Calculated properties

La3As2Se (Immm, no. 71) by DFT-LDA (remark: doubtful: it includes the strain energy of another functional's geometry) => formation energy per atom -1.73 eV per atom